loss of one H atom from adsorbed C2H5 to the Ru(10-15) surface, leaving CH3CH* and H* by r2SCAN+rVV10//rev-vdW-DF2 (remark: the same calculation in rev-vdW-DF2 missed its lab check) → activation barrier from the adsorbed reactant 0.48 eV
dissociation of adsorbed NO into adsorbed N and O on Mo(111) by r2SCAN+rVV10//rev-vdW-DF2 (remark: the same calculation in rev-vdW-DF2 missed its lab check) → activation barrier from the adsorbed reactant 0.16 eV